First-principles data

VCoB (No. 63); r²SCAN; formation energy: -0.54 eV per atom
CrNiPdPt (I-4m2); r²SCAN; density of electronic states at εF: 0.90 per eV per atom
Ca₂US₄ (No. 55); HSE; computed smallest direct gap: 2.56 eV
SrO (P63/mmc); r²SCAN; formation energy relative to the convex hull: 86 meV per atom; crystal binding energy relative to isolated atoms: 5.21 eV per atom; density: 4.24 g/cm3; vs measured: SrO (Fm-3m): cohesive energy 1002 kJ/mol, or 5.193 eV per atom (heats of formation); SrO (cubic, Fm-3m): density 5.1 g/cm³ (298 K)